Calculated properties

| Formula | Space group | Method | Result |
|---|---|---|---|
| BaTlAsS4 | P2_1/m | r2SCAN+rVV10 | Tl a-axis RMS displacement at 298 K 0.177 Å; √⟨u_b²⟩ of Tl at 298 K 0.213 Å; rms displacement of Tl along c at 298 K 0.158 Å; Ba a-axis RMS displacement at 298 K 0.133 Å; √⟨u_b²⟩ of Ba at 298 K 0.132 Å; rms displacement of Ba along c at 298 K 0.137 Å |
| Bi2Se3O9 | P2_1/c | r2SCAN meta-GGA | Bi a-axis RMS displacement at 298 K 0.101 Å; √⟨u_b²⟩ of Bi at 298 K 0.097 Å; rms displacement of Bi along c at 298 K 0.108 Å; Se a-axis RMS displacement at 298 K 0.099 Å; √⟨u_b²⟩ of Se at 298 K 0.102 Å; rms displacement of Se along c at 298 K 0.103 Å |
| MnCaGe | P4/nmm | r2SCAN meta-GGA | rms displacement of Ca along c at 298 K 0.094 Å; root-mean-square displacement of calcium perpendicular to the c axis at 298 K 0.094 Å; rms displacement of Mn along c at 298 K 0.086 Å; root-mean-square displacement of manganese perpendicular to the c axis at 298 K 0.088 Å; rms displacement of Ge along c at 298 K 0.091 Å; root-mean-square displacement of germanium perpendicular to the c axis at 298 K 0.082 Å |
| Zr4Sr4O11 | Pm | r2SCAN meta-GGA | O a-axis RMS displacement at 298 K 0.090 Å; √⟨u_b²⟩ of O at 298 K 0.103 Å; rms displacement of O along c at 298 K 0.095 Å |
| LuCuO3 | Pnma | r2SCAN meta-GGA | O a-axis RMS displacement at 298 K 0.082 Å; √⟨u_b²⟩ of O at 298 K 0.070 Å; rms displacement of O along c at 298 K 0.073 Å |
| Al2Sr3P4 | Pnnm | r2SCAN+rVV10 | Sr a-axis RMS displacement at 298 K 0.116 Å; √⟨u_b²⟩ of Sr at 298 K 0.096 Å; rms displacement of Sr along c at 298 K 0.086 Å; Al a-axis RMS displacement at 298 K 0.092 Å; √⟨u_b²⟩ of Al at 298 K 0.082 Å; rms displacement of Al along c at 298 K 0.090 Å |
| AlTi8C4 | I4/m | r2SCAN meta-GGA | rms displacement of Ti along c at 298 K 0.059 Å; root-mean-square displacement of titanium perpendicular to the c axis at 298 K 0.064 Å; rms displacement of Al along c at 298 K 0.084 Å; root-mean-square displacement of aluminum perpendicular to the c axis at 298 K 0.089 Å; rms displacement of C along c at 298 K 0.061 Å; root-mean-square displacement of carbon perpendicular to the c axis at 298 K 0.068 Å |
| Be2CdSe3 | Fdd2 | r2SCAN meta-GGA | Se a-axis RMS displacement at 298 K 0.089 Å; √⟨u_b²⟩ of Se at 298 K 0.087 Å; rms displacement of Se along c at 298 K 0.090 Å |